DFT results

crystal; space group; case; method; span of ¹¹⁹Sn chemical isomer shifts among the tin sites [mm/s]; ΔEQ(¹¹⁹Sn) [mm/s]
Sn7MoMg8Sb15I; P1; element: Sn; r²SCAN+rVV10; 0.54; 0.86